Calculations on NaAl3Ti2O9 (0001) [R-3] with r2SCAN yield a valence band maximum below the vacuum level of 3.87 eV. With r2SCAN+rVV10, we obtain for TlLuTe2 (0001) [P-3m1] a valence band maximum below the vacuum level of 3.87 eV. Calculations on the (100) surface of PdSnF8 [C2] with rev-vdW-DF2 yield a valence band maximum below the vacuum level of 9.71 eV. With rev-vdW-DF2, we obtain for the (001) surface of AgSnF7 [P-1] a valence band maximum below the vacuum level of 9.56 eV. With r2SCAN+rVV10, we obtain for CsPaO3 (100) [Pm-3m] a valence band maximum below the vacuum level of 4.26 eV. With r2SCAN+rVV10, we obtain for TaOF3 (100) [Cmcm] a valence band maximum below the vacuum level of 10.26 eV. With r2SCAN, we obtain for Al3BPN3 (11-20) [P3m1] a valence band maximum below the vacuum level of 4.54 eV. With r2SCAN+rVV10, we obtain for Be2GaAsTe2 (010) [Imm2] a valence band maximum below the vacuum level of 5.21 eV. Calculations on CaHI (001) [P4/nmm] with r2SCAN+rVV10 yield a valence band maximum below the vacuum level of 6.69 eV. With r2SCAN+rVV10, we obtain for LuInSe2 (0001) [R-3m] a valence band maximum below the vacuum level of 4.42 eV. With r2SCAN, we obtain for BaNiN (100) [Pnma] a valence band maximum below the vacuum level of 1.33 eV. Calculations on the (100) surface of RbPaO3 [Pm-3m] with r2SCAN yield a valence band maximum below the vacuum level of 4.14 eV. Calculations on the (112) surface of LiScF4 [I41/a] with r2SCAN yield a valence band maximum below the vacuum level of 9.21 eV. Calculations on the (001) surface of Cs2GeI4 [I4/mmm] with optB86b-vdW yield a valence band maximum below the vacuum level of 4.47 eV. Calculations on zinc-blende ZnPo (110) with r2SCAN+rVV10 yield a valence band maximum below the vacuum level of 4.88 eV. Calculations on IrPS (100) [P213] with r2SCAN yield a valence band maximum below the vacuum level of 5.24 eV. Calculations on SrAlSiH (11-20) [P3m1] with r2SCAN+rVV10 yield a valence band maximum below the vacuum level of 4.15 eV. Calculations on CsBePS4 (100) [I-4] with r2SCAN+rVV10 yield a valence band maximum below the vacuum level of 5.85 eV. With r2SCAN+rVV10, we obtain for Ba2Ge (001) [Pnma] a valence band maximum below the vacuum level of 2.15 eV. Calculations on the (10-14) surface of KBiTe2 [R-3m] with r2SCAN yield a valence band maximum below the vacuum level of 4.82 eV. Calculations on Ba2CuO2Br (10-14) [R-3m] with r2SCAN+rVV10 yield a valence band maximum below the vacuum level of 3.60 eV. With r2SCAN+rVV10, we obtain for BaS2 (10-1) [C2/c] a valence band maximum below the vacuum level of 5.00 eV. Calculations on ReSiB2P3 (11-20) [P63mc] with r2SCAN yield a valence band maximum below the vacuum level of 4.98 eV. With r2SCAN+rVV10, we obtain for the (111) surface of vacancy-ordered double perovskite K2PdCl6 [Fm-3m] a valence band maximum below the vacuum level of 7.10 eV. Calculations on the (100) surface of rock-salt LaN [Fm-3m] with r2SCAN+rVV10 yield a valence band maximum below the vacuum level of 3.02 eV. With PBE, we obtain for BaAgP (10-12) [P63/mmc] a valence band maximum below the vacuum level of 3.03 eV. With r2SCAN+D4, we obtain for LaTeBr (001) [Pmmn] a valence band maximum below the vacuum level of 6.09 eV. Calculations on KH4F5 (111) [P4/nbm] with r2SCAN+rVV10 yield a valence band maximum below the vacuum level of 9.69 eV. Calculations on the (010) surface of InGaS3 [Cmc21] with r2SCAN+rVV10 yield a valence band maximum below the vacuum level of 7.05 eV. With r2SCAN, we obtain for rock-salt BaO (100) a valence band maximum below the vacuum level of 3.20 eV. In the lab, BaO (Fm-3m) shows an ionisation energy of 5 eV (photoemission threshold). Calculations on ScOF (011) [Fddd] with r2SCAN yield a valence band maximum below the vacuum level of 7.40 eV. Calculations on RhSbF8 (001) [C2/m] with r2SCAN+rVV10 yield a valence band maximum below the vacuum level of 7.99 eV.